Calculations on the reaction Ni(iPr-amd)2* → Ni(CH3CH(CH3)NC(CH3)NC(CH3)CH3)(iPr-amd)* + H* on Al/Ni-terminated NiAl(110) precovered with 12.2 Al per nm² (1.64 nm² cell, iPr-amd: N,N'-diisopropylacetamidinate) with rev-vdW-DF2 (remark: the surface itself rearranges) yield a breaking C-H bond distance at the TS of 1.88 angstrom, a magnitude of the imaginary vibrational wavenumber at the saddle point, slab kept rigid of 330 1/cm, a net Bader charge on the adsorbate in the activated complex of -2.90 e and a zero-point energy correction to the forward activation energy of -0.19 eV.

With rev-vdW-DF2, we obtain for the reaction Mo(N(CH3)2)4* → Mo(CH3NCH2)(N(CH3)2)3* + H* on Si-terminated tetragonal MoSi2(112) precovered with 4.8 H per nm² (1.65 nm² cell) (remark: the surface itself rearranges) a breaking C-H bond distance at the TS of 1.62 angstrom, a magnitude of the imaginary vibrational wavenumber at the saddle point, slab kept rigid of 754 1/cm, a net Bader charge on the adsorbate in the activated complex of -0.74 e and a zero-point energy correction to the forward activation energy of -0.20 eV.

With rev-vdW-DF2, we obtain for the reaction (CH3)2NNH2* → CH3N(CH2)NH2* + H* on Mo(110) precovered with 2.3 (Cp) per nm² (1.75 nm² cell) a breaking C-H bond distance at the TS of 1.40 angstrom, a magnitude of the imaginary vibrational wavenumber at the saddle point, slab kept rigid of 1060 1/cm, a net Bader charge on the adsorbate in the activated complex of -0.31 e and a zero-point energy correction to the forward activation energy of -0.15 eV.

Calculations on the reaction Co(CH3CH(CH2)CH3)(tmeda)Cl* + H* → Co(tmeda)Cl* + CH3CH(CH3)CH3* on Al/Co-terminated CoAl(110) (tmeda: tetramethylethylenediamine) with rev-vdW-DF2 (remark: the program warned about an electronic state; the barrier may be far too high, as the path may not begin at the reactant's lowest pose; the path may not begin at the reactant's pose) yield a forming C-H bond distance at the TS of 1.76 angstrom, a magnitude of the imaginary vibrational wavenumber at the saddle point, slab kept rigid of 310 1/cm and a zero-point energy correction to the forward activation energy of 0.01 eV.

Calculations on H transfer from adsorbed CH<sub>3</sub>CH(CH<sub>3</sub>)OH to the surface, leaving adsorbed CH<sub>3</sub>CH(CH<sub>2</sub>)OH, on Ir(111) already bearing 1.9 MeCp ligands per square nanometer (1.61 nm² cell) with rev-vdW-DF2 yield a breaking C-H bond distance at the TS of 1.47 angstrom, a magnitude of the imaginary vibrational wavenumber at the saddle point, slab kept rigid of 842 1/cm, a net Bader charge on the adsorbate in the activated complex of 0.01 e and a zero-point energy correction to the forward activation energy of -0.15 eV.